Calculated properties

Formula	Case	Functional	Remark	Site-projected s spin magnetisation (PAW sphere) [electrons]	Spin-up minus spin-down p occupancy of the atom's PAW sphere [electrons]	Local d spin magnetization in the PAW sphere [electrons]
amorphous form of InGaZnO₄	Zn atom (neighbours O at 1.90, 1.96 and 2.02 Å; nearest metal In at 3.03 Å; 1.89 Å from the defect) at an O vacancy (charge +1; the missing O was bonded to 2 In and 2 Zn; nearest metals Zn at 1.9 Å, In at 2.1 Å, In at 2.4 Å, Ga at 3.0 Å and Zn at 3.4 Å)	HSE06 on r²SCAN geometries	a learned potential made the glass; it may ionize in a larger cell; this form is never the stable one in HSE06	0.045	0.042	0.007